{"compound": "gaseous CrO2(OH)(OtBu)", "system": "name: (tert-butoxo)(hydroxo)dioxochromium", "method": "ωB97M-V//ωB97X-D3(BJ)", "O 2p weight in the hole orbital created by vertical ionization [%]": 70, "C 2p weight in the hole orbital created by vertical ionization [%]": 22, "RMS radius of the orbital vacated by vertical ionization [Å]": 1.9}